3R-MoSSe, under biaxial strain of +0.75% in the (0001) plane; r2SCAN+D3(BJ); strain energy: 1.530 meV per atom; average in-plane stress (tensile positive): 1.860 GPa
Bi$_3$S$_3$O$_2$ [I4/mmm], -3% strain applied along the [100] axis; r2SCAN+D3(BJ); strain energy: 6.033 meV per atom; uniaxial normal stress (compression negative): -3.140 GPa
Sc$_2$CuAgSn$_2$S$_6$ [Cm], ε = +2% along [100], all other strain components zero; r2SCAN; strain energy: 1.404 meV per atom; uniaxial normal stress (compression negative): 1.014 GPa
ordered Mg$_{0.4}$Cd$_{0.6}$S$_{0.8}$Se$_{0.2}$ [Imm2], +1.5% (001) biaxial strain, out-of-plane dimension fixed; r2SCAN-L; strain energy: 3.549 meV per atom; average in-plane stress (tensile positive): 1.742 GPa
CuAu-type copper indium selenide, under biaxial strain of -3% in the (001) plane; LDA; strain energy: 8.966 meV per atom; average in-plane stress (tensile positive): -2.044 GPa
Zn₂HgBeMg₂Te₆ [C2, monoclinic], shear strain of +6.75% between the [100] and [010] directions; PET-OMat-S (machine-learned potential); strain energy: 10.18 meV per atom; shearing stress (τ): 1.548 GPa
Mg3NSb [Pm-3m], +1.6% biaxial strain in the (001) plane; LAK; strain energy: 3.983 meV per atom; average in-plane stress (tensile positive): 2.576 GPa
Mg$_5$ZnTe$_6$ [P$\bar{3}$1m], ε = +2% along [0001], all other strain components zero; PBEsol; strain energy: 2.964 meV per atom; uniaxial normal stress (compression negative): 1.752 GPa
wurtzite indium(III) arsenide, ε = +2% along [11$\bar{2}$0], all other strain components zero; r2SCAN; strain energy: 3.400 meV per atom; uniaxial normal stress (compression negative): 1.848 GPa
Cs2GeF2Cl4 [I4/mmm], +1% biaxial strain in the (001) plane; LDA; strain energy: 0.370 meV per atom; average in-plane stress (tensile positive): 0.229 GPa
C40 moly disilicide, sheared by +5.4% between the [1$\bar{1}$00] and [0001] axes; LDA; strain energy: 18.20 meV per atom; shearing stress (τ): 8.273 GPa
SnSi5 [Imm2], -1.5% uniaxial strain along [001]; r2SCAN; strain energy: 1.786 meV per atom; uniaxial normal stress (compression negative): -1.692 GPa
CsPSSe$_2$ [Immm], -0.8% strain applied along the [100] axis; PBEsol; strain energy: 0.201 meV per atom; uniaxial normal stress (compression negative): -0.251 GPa
LuZnPO [R-3m], -1.6% uniaxial strain along [1-100]; PBEsol; strain energy: 2.046 meV per atom; uniaxial normal stress (compression negative): -2.654 GPa
beta-vanadia, under biaxial strain of -1.2% in the (001) plane; LDA; strain energy: 3.039 meV per atom; average in-plane stress (tensile positive): -3.781 GPa
In$_2$Al$_2$NP$_3$ [Pmm2], +1.5% strain applied along the [010] axis; r2SCAN+SOC; strain energy: 1.880 meV per atom; uniaxial normal stress (compression negative): 1.995 GPa